Relaxed structures from a DFT study of interstitial H at the Si core of the 90° Shockley partial in SiC (F-43m)

They can include metastable forms and reference structures, such as a clean host or a free molecule. Learned potentials proposed many of the starting structures, and made any amorphous part.

The defect in the dipole's cell (C288HSi288, charge +3), relaxed in r2SCAN:
577
Lattice="15.0888 -15.1411 0.0158 16.9147 15.1411 -0.0209 0 0 12.3218" pbc="T T T"
C 15.706 -12.927 0.015
Si 17.446 -12.28 0.019
C 12.054 -10.418 0.012
C 17.391 -10.395 0.012
Si 13.834 -9.782 0.011
Si 19.137 -9.733 0.009
C 8.444 -7.885 0.018
Si 10.242 -7.252 0.006
C 20.927 -5.377 0.004
Si 22.702 -4.783 0.019
Si 6.597 -4.709 0.015
C 22.755 -2.9 0.02
C 27.849 -2.918 0.006
C 6.522 -2.81 0.013
Si 2.874 -2.199 0.017
C 2.624 -0.308 0.041
Si 0.807 0.323 0.009
Si 5.992 0.367 0.027
Si 11.149 0.518 0.046
C 27.269 2.155 0.006
C 5.86 2.26 -0.004
Si 29.042 2.826 -0.004
Si 12.842 2.913 -0.007
C 18.153 4.734 -0.004
C 23.549 4.681 0.028
C 12.864 4.764 -0.001
Si 25.352 5.324 0.005
Si 14.635 5.383 -0.003
Si 19.953 5.354 0.002
C 9.339 7.241 -0.005
C 14.636 7.254 0.002
C 19.967 7.252 0.001
Si 11.105 7.856 0.016
Si 16.403 7.889 -0.002
Si 21.756 7.881 0.008
C 11.083 9.713 0.044
C 16.365 9.774 -0.005
C 21.732 9.787 -0.001
Si 12.83 10.356 0.003
Si 18.129 10.407 -0.006
C 18.035 12.298 -0.012
Si 14.474 12.906 -0.017
Si 23.546 2.754 0.063
Si 24.526 -2.323 0.168
H 9.722 0.191 0.34
C 25.059 -0.501 0.605
C 26.593 -0.495 1.316
Si 8.546 0.516 1.334
C 13.053 -12.937 1.55
C 20.026 -10.363 1.538
C 11.132 -7.891 1.548
C 16.49 -7.883 1.545
C 21.774 -7.876 1.539
Si 12.931 -7.262 1.546
Si 23.545 -7.287 1.548
Si 18.258 -7.245 1.544
C 12.969 -5.356 1.54
C 18.292 -5.365 1.539
C 7.553 -5.3 1.55
Si 9.368 -4.677 1.512
Si 14.776 -4.736 1.539
Si 20.068 -4.748 1.542
C 20.15 -2.866 1.534
C 14.883 -2.839 1.534
C 9.412 -2.729 1.458
Si 21.927 -2.271 1.549
Si 11.339 -2.17 1.509
Si 16.705 -2.205 1.529
C 22.171 -0.381 1.484
C 16.942 -0.318 1.513
Si 13.535 0.334 1.546
Si 18.772 0.314 1.49
Si 30.175 0.311 1.515
C 3.255 2.231 1.543
C 13.651 2.221 1.533
C 18.961 2.201 1.522
C 8.437 2.321 1.484
Si 20.8 2.805 1.53
Si 4.966 2.915 1.527
Si 10.206 2.943 1.529
Si 15.439 2.857 1.532
C 15.495 4.738 1.537
C 20.847 4.71 1.541
C 26.244 4.663 1.54
C 10.214 4.782 1.532
Si 6.685 5.418 1.513
Si 11.989 5.385 1.539
Si 17.28 5.372 1.536
C 17.292 7.26 1.538
C 22.668 7.251 1.55
Si 13.75 7.875 1.544
Si 19.074 7.89 1.539
C 13.716 9.748 1.547
C 19.044 9.787 1.537
Si 15.465 10.395 1.536
Si 20.821 10.425 1.538
C 15.376 12.28 1.525
Si 17.112 12.929 1.527
C 16.897 14.82 1.527
Si 14.81 -12.296 1.555
C 14.737 -10.407 1.551
Si 11.131 -9.811 1.553
Si 16.5 -9.769 1.551
Si 7.546 -7.241 1.56
C 23.544 -5.445 1.556
Si 25.294 -4.836 1.622
C 3.829 -2.814 1.562
Si 26.968 -2.33 1.554
Si 5.606 -2.155 1.577
C 5.334 -0.258 1.636
C 11.762 -0.292 1.554
Si 3.466 0.35 1.579
Si 26.269 2.723 1.552
Si 22.656 5.325 1.567
C 11.987 7.24 1.552
C 25.266 -2.996 1.713
C 24.384 2.106 1.655
Si 23.922 0.231 1.866
C 9.103 -0.277 2.923
Si 8.594 -2.134 3.036
C 29.282 -0.338 3.013
Si 21.345 0.27 3.015
Si 27.402 0.263 2.963
Si 10.884 0.367 3.042
Si 7.557 2.981 3.039
C 7.575 4.815 3.047
C 15.715 -12.926 3.095
Si 17.455 -12.28 3.099
C 12.05 -10.425 3.091
C 17.393 -10.4 3.092
Si 13.831 -9.785 3.089
Si 19.14 -9.75 3.085
C 8.443 -7.886 3.098
C 13.823 -7.888 3.085
C 19.13 -7.883 3.083
Si 15.607 -7.258 3.084
Si 20.892 -7.265 3.081
Si 10.238 -7.244 3.085
C 15.646 -5.365 3.079
C 20.904 -5.413 3.082
C 10.26 -5.307 3.071
Si 22.671 -4.843 3.089
Si 6.654 -4.653 3.096
Si 12.085 -4.72 3.077
Si 17.433 -4.734 3.079
C 22.678 -3.019 3.085
C 27.852 -2.905 3.101
C 12.17 -2.812 3.074
C 17.535 -2.846 3.073
C 6.657 -2.668 3.098
Si 2.872 -2.201 3.096
Si 14.037 -2.206 3.076
Si 19.33 -2.221 3.072
C 2.642 -0.306 3.108
C 14.314 -0.318 3.086
C 19.546 -0.334 3.05
Si 0.823 0.325 3.082
Si 16.129 0.326 3.071
C 11.017 2.24 3.057
C 16.285 2.212 3.071
C 21.658 2.157 3.093
C 27.244 2.161 3.065
C 5.821 2.355 3.08
Si 18.095 2.845 3.067
Si 29.031 2.816 3.063
Si 12.799 2.868 3.064
C 12.845 4.736 3.077
C 18.159 4.736 3.075
C 23.546 4.68 3.128
Si 25.353 5.321 3.087
Si 9.339 5.409 3.068
Si 14.624 5.37 3.075
Si 19.96 5.358 3.08
C 14.63 7.245 3.081
C 9.339 7.252 3.079
C 19.979 7.265 3.079
Si 11.109 7.852 3.098
Si 16.4 7.885 3.078
Si 21.773 7.9 3.086
C 11.093 9.699 3.126
C 16.364 9.771 3.076
C 21.767 9.83 3.078
Si 12.83 10.359 3.092
Si 18.127 10.406 3.075
C 18.034 12.297 3.069
Si 14.468 12.916 3.057
Si 6.013 0.512 3.228
Si 23.535 2.755 3.184
Si 24.36 -2.347 3.264
C 23.846 -0.514 3.729
Si 8.131 0.541 4.281
C 22.307 -0.502 4.401
C 26.736 -0.383 4.547
C 13.039 -12.94 4.625
Si 14.804 -12.3 4.632
C 14.733 -10.41 4.631
C 20.028 -10.355 4.636
Si 11.149 -9.788 4.631
Si 16.498 -9.771 4.63
C 11.141 -7.876 4.624
C 16.488 -7.886 4.625
C 21.778 -7.875 4.623
Si 12.935 -7.256 4.624
Si 18.256 -7.25 4.622
Si 23.547 -7.278 4.635
Si 7.545 -7.242 4.639
C 12.972 -5.354 4.616
C 18.287 -5.374 4.62
C 23.546 -5.429 4.642
C 7.555 -5.301 4.636
Si 20.062 -4.763 4.62
Si 9.37 -4.687 4.625
Si 14.778 -4.737 4.618
C 20.137 -2.891 4.615
C 3.825 -2.825 4.63
C 14.884 -2.842 4.615
C 9.418 -2.743 4.623
Si 21.91 -2.328 4.607
Si 26.962 -2.273 4.631
Si 5.594 -2.157 4.639
Si 11.308 -2.195 4.627
Si 16.705 -2.207 4.613
C 11.604 -0.297 4.614
C 16.936 -0.319 4.613
Si 13.496 0.346 4.608
Si 18.75 0.317 4.597
Si 30.152 0.308 4.573
C 3.257 2.232 4.631
C 13.63 2.221 4.61
C 18.948 2.206 4.612
C 8.429 2.34 4.561
Si 20.78 2.82 4.618
Si 26.34 2.803 4.637
Si 4.964 2.929 4.623
Si 10.178 2.922 4.575
Si 15.434 2.855 4.608
C 15.49 4.735 4.616
C 20.84 4.721 4.625
C 26.279 4.708 4.623
C 10.213 4.769 4.604
Si 22.649 5.337 4.649
Si 6.69 5.417 4.6
Si 11.982 5.379 4.615
Si 17.279 5.369 4.615
C 11.987 7.235 4.634
C 17.291 7.257 4.618
C 22.666 7.259 4.631
Si 13.75 7.87 4.623
Si 19.074 7.887 4.619
C 13.719 9.74 4.626
C 19.044 9.783 4.615
Si 15.465 10.396 4.615
Si 20.821 10.421 4.616
C 15.374 12.285 4.603
Si 17.113 12.931 4.605
C 16.894 14.823 4.59
Si 25.303 -4.824 4.681
C 25.28 -2.975 4.737
C 5.218 -0.281 4.712
Si 3.427 0.345 4.664
C 24.558 2.14 4.74
Si 24.99 0.257 4.952
C 8.064 -0.264 6.044
Si 21.52 0.26 6.043
Si 8.376 -2.173 6.123
Si 19.342 -2.22 6.147
C 14.276 -0.317 6.15
C 19.635 -0.338 6.096
C 29.363 -0.342 6.128
Si 16.103 0.325 6.144
Si 27.568 0.261 6.082
Si 11.088 0.502 6.14
C 21.691 2.157 6.134
C 11.012 2.301 6.142
Si 18.086 2.846 6.15
Si 12.823 2.899 6.148
Si 7.574 2.961 6.109
C 7.577 4.797 6.137
Si 9.341 5.395 6.145
C 18.039 12.3 6.149
Si 14.472 12.906 6.144
C 15.71 -12.926 6.175
Si 17.45 -12.277 6.179
C 12.054 -10.417 6.173
C 17.393 -10.394 6.172
Si 13.833 -9.781 6.172
Si 19.139 -9.732 6.167
C 8.444 -7.885 6.179
C 13.823 -7.884 6.167
C 19.136 -7.865 6.164
Si 10.242 -7.254 6.167
Si 15.607 -7.257 6.165
Si 20.903 -7.245 6.163
C 15.645 -5.365 6.161
C 20.928 -5.378 6.164
C 10.273 -5.334 6.155
Si 22.702 -4.783 6.18
Si 6.612 -4.697 6.175
Si 12.092 -4.733 6.158
Si 17.435 -4.735 6.159
C 22.755 -2.901 6.181
C 27.848 -2.919 6.167
C 6.562 -2.778 6.173
C 12.19 -2.827 6.151
C 17.539 -2.845 6.154
Si 2.88 -2.197 6.178
Si 14.036 -2.212 6.153
C 2.629 -0.306 6.2
Si 0.808 0.324 6.168
Si 6.027 0.419 6.205
C 16.271 2.211 6.151
C 27.268 2.155 6.167
C 5.869 2.279 6.159
Si 23.547 2.754 6.225
Si 29.042 2.826 6.156
C 18.152 4.735 6.158
C 23.549 4.681 6.189
C 12.847 4.751 6.158
Si 25.352 5.324 6.166
Si 14.628 5.376 6.157
Si 19.954 5.356 6.163
C 9.341 7.24 6.157
C 14.631 7.249 6.163
C 19.97 7.257 6.162
Si 11.105 7.855 6.177
Si 16.402 7.887 6.158
Si 21.761 7.887 6.169
C 11.083 9.712 6.205
C 16.366 9.773 6.156
C 21.742 9.799 6.16
Si 12.83 10.355 6.164
Si 18.131 10.408 6.155
Si 24.526 -2.324 6.329
C 25.059 -0.502 6.766
C 26.592 -0.496 7.477
C 9.412 -2.756 7.637
C 22.173 -0.382 7.646
Si 8.488 0.53 7.618
C 13.053 -12.937 7.709
Si 14.809 -12.295 7.714
C 14.737 -10.406 7.711
C 20.027 -10.356 7.698
Si 11.13 -9.811 7.715
Si 16.5 -9.768 7.711
C 11.131 -7.89 7.71
C 16.491 -7.883 7.706
C 21.775 -7.876 7.7
Si 12.93 -7.263 7.708
Si 23.546 -7.288 7.709
Si 7.544 -7.243 7.722
Si 18.259 -7.246 7.705
C 12.967 -5.356 7.703
C 18.293 -5.367 7.7
C 23.544 -5.446 7.717
C 7.551 -5.302 7.713
Si 9.367 -4.692 7.681
Si 14.775 -4.739 7.7
Si 20.068 -4.75 7.703
C 20.151 -2.868 7.695
C 3.84 -2.806 7.721
C 14.879 -2.841 7.696
Si 21.928 -2.271 7.71
Si 26.968 -2.33 7.714
Si 5.622 -2.151 7.735
Si 11.303 -2.196 7.669
Si 16.703 -2.209 7.691
C 11.605 -0.292 7.68
C 16.936 -0.321 7.673
Si 18.77 0.312 7.65
Si 30.172 0.31 7.673
Si 3.464 0.356 7.731
Si 13.486 0.352 7.683
C 3.259 2.236 7.702
C 13.626 2.223 7.689
C 18.959 2.2 7.682
C 8.411 2.326 7.67
Si 26.269 2.723 7.713
Si 20.799 2.804 7.69
Si 4.965 2.928 7.697
Si 10.19 2.931 7.707
Si 15.429 2.857 7.691
C 15.488 4.736 7.697
C 20.846 4.709 7.701
C 26.244 4.663 7.701
C 10.207 4.77 7.694
Si 22.655 5.324 7.728
Si 6.687 5.419 7.677
Si 11.983 5.379 7.703
Si 17.277 5.371 7.697
C 11.984 7.234 7.713
C 17.291 7.26 7.699
C 22.668 7.251 7.711
Si 13.747 7.872 7.705
Si 19.074 7.891 7.7
C 13.714 9.745 7.707
C 19.047 9.79 7.697
Si 15.464 10.394 7.696
Si 20.826 10.429 7.699
C 15.375 12.278 7.685
Si 17.111 12.929 7.686
C 16.892 14.82 7.681
Si 25.294 -4.836 7.783
C 5.364 -0.25 7.782
C 24.385 2.106 7.816
C 25.266 -2.996 7.874
Si 23.923 0.231 8.028
Si 27.402 0.262 9.124
Si 19.139 -9.748 9.249
C 13.823 -7.889 9.246
C 19.13 -7.882 9.245
Si 15.607 -7.258 9.245
Si 20.892 -7.265 9.242
Si 10.237 -7.246 9.249
C 15.646 -5.367 9.24
C 20.904 -5.413 9.243
C 10.258 -5.311 9.24
Si 22.671 -4.843 9.25
Si 12.081 -4.719 9.24
Si 17.434 -4.736 9.239
C 22.678 -3.019 9.246
C 12.157 -2.805 9.234
C 17.536 -2.848 9.232
Si 14.023 -2.209 9.232
Si 19.33 -2.223 9.232
Si 8.586 -2.148 9.213
C 9.087 -0.293 9.155
C 14.267 -0.316 9.224
C 19.546 -0.335 9.209
C 29.282 -0.338 9.174
Si 0.816 0.325 9.234
Si 16.11 0.328 9.218
Si 21.345 0.269 9.174
Si 10.853 0.368 9.249
C 11.008 2.235 9.228
C 16.277 2.211 9.226
C 27.244 2.161 9.226
C 5.811 2.365 9.248
Si 18.091 2.843 9.226
Si 29.031 2.815 9.223
Si 12.792 2.866 9.236
Si 7.548 2.989 9.229
C 12.842 4.734 9.24
C 18.156 4.735 9.234
C 7.572 4.819 9.217
Si 25.352 5.32 9.248
Si 9.338 5.406 9.237
Si 14.621 5.368 9.239
Si 19.959 5.357 9.24
C 9.339 7.25 9.24
C 14.628 7.243 9.242
C 19.977 7.264 9.24
Si 16.398 7.884 9.239
Si 21.772 7.898 9.247
C 16.363 9.77 9.236
C 21.765 9.828 9.24
Si 18.126 10.405 9.235
C 18.032 12.296 9.227
Si 14.467 12.915 9.217
C 15.713 -12.926 9.253
Si 17.452 -12.279 9.261
C 12.05 -10.425 9.252
C 17.392 -10.399 9.252
Si 13.831 -9.786 9.25
C 8.442 -7.888 9.259
Si 6.651 -4.656 9.26
C 27.851 -2.905 9.262
C 6.653 -2.67 9.263
Si 2.868 -2.2 9.254
C 2.628 -0.306 9.251
C 21.658 2.156 9.253
Si 23.535 2.754 9.345
C 23.546 4.679 9.289
Si 11.108 7.85 9.26
C 11.093 9.697 9.287
Si 12.829 10.359 9.253
Si 24.36 -2.348 9.426
Si 5.988 0.525 9.391
C 23.846 -0.514 9.89
Si 8.085 0.527 10.493
C 22.306 -0.502 10.561
C 26.737 -0.383 10.709
Si 30.152 0.308 10.734
C 8.43 2.329 10.738
C 16.895 14.823 10.749
C 13.038 -12.941 10.786
Si 14.803 -12.301 10.793
C 14.733 -10.411 10.792
C 20.023 -10.355 10.799
Si 11.149 -9.789 10.793
Si 16.497 -9.772 10.792
C 11.141 -7.878 10.787
C 16.488 -7.886 10.787
C 21.775 -7.872 10.785
Si 12.935 -7.256 10.784
Si 18.256 -7.25 10.784
Si 23.546 -7.278 10.797
Si 7.544 -7.244 10.8
C 12.972 -5.352 10.777
C 18.287 -5.373 10.781
C 23.546 -5.429 10.803
C 7.551 -5.305 10.799
Si 20.062 -4.763 10.781
Si 25.303 -4.825 10.842
Si 9.365 -4.683 10.794
Si 14.777 -4.735 10.777
C 20.137 -2.891 10.776
C 3.81 -2.833 10.789
C 14.882 -2.839 10.769
C 9.405 -2.736 10.799
Si 21.91 -2.328 10.768
Si 26.963 -2.273 10.792
Si 5.57 -2.159 10.796
Si 11.305 -2.179 10.799
Si 16.702 -2.206 10.77
C 5.156 -0.286 10.843
C 11.627 -0.285 10.795
C 16.926 -0.318 10.761
Si 3.402 0.341 10.811
Si 13.487 0.343 10.772
Si 18.744 0.317 10.752
C 3.245 2.231 10.79
C 13.638 2.222 10.771
C 18.946 2.205 10.77
Si 20.778 2.819 10.777
Si 26.34 2.802 10.798
Si 4.954 2.926 10.797
Si 10.187 2.914 10.761
Si 15.435 2.855 10.77
C 15.492 4.736 10.776
C 20.839 4.719 10.785
C 26.28 4.708 10.784
C 10.213 4.765 10.77
Si 22.648 5.336 10.809
Si 6.685 5.42 10.767
Si 11.984 5.379 10.783
Si 17.279 5.368 10.776
C 11.986 7.235 10.796
C 17.29 7.256 10.778
C 22.665 7.257 10.792
Si 13.75 7.87 10.785
Si 19.071 7.885 10.78
C 13.718 9.74 10.786
C 19.039 9.779 10.775
Si 15.465 10.396 10.776
Si 20.814 10.415 10.778
C 15.374 12.285 10.763
Si 17.112 12.93 10.765
C 25.281 -2.975 10.898
C 24.558 2.14 10.901
Si 24.991 0.257 11.114
C 7.767 -0.283 12.179
Si 21.518 0.26 12.203
Si 27.569 0.261 12.243
C 13.824 -7.884 12.327
C 19.135 -7.865 12.326
Si 15.607 -7.256 12.326
Si 20.902 -7.244 12.325
C 15.645 -5.363 12.32
C 10.275 -5.332 12.317
Si 12.093 -4.728 12.318
Si 17.434 -4.733 12.319
C 12.198 -2.826 12.31
C 17.538 -2.843 12.312
Si 8.308 -2.161 12.276
Si 14.043 -2.205 12.311
Si 19.34 -2.219 12.307
C 14.301 -0.314 12.306
C 19.631 -0.337 12.254
C 29.366 -0.341 12.29
Si 16.109 0.327 12.301
C 16.279 2.213 12.311
C 21.69 2.158 12.294
C 11.069 2.332 12.311
Si 18.087 2.846 12.31
Si 7.562 2.953 12.275
C 7.572 4.795 12.298
Si 9.338 5.395 12.308
